crystal & system & method & remark & ground-state spin multiplicity \\
\hline
gaseous CuF(hfac)⁺ & cation of: fluoro(hexafluoroacetylacetonato)copper & ωB97M-V//ωB97X-D3(BJ) & a ground state's spin is unsure & 3 \\
gaseous CoCp(CO)(OH2)⁻ & in loosely held pieces, anion of: aqua(carbonyl)(cyclopentadienyl)cobalt & ωB97M-V//ωB97X-D3(BJ) & spin-contaminated & 2 \\
gaseous Mn(HCOO)Cp & - & ωB97M-V//ωB97X-D3(BJ) & - & 6 \\
gaseous CoCp(CO)(py)⁻ & anion of: carbonyl(cyclopentadienyl)(pyridine)cobalt & ωB97M-V//ωB97X-D3(BJ) & spin-contaminated & 2 \\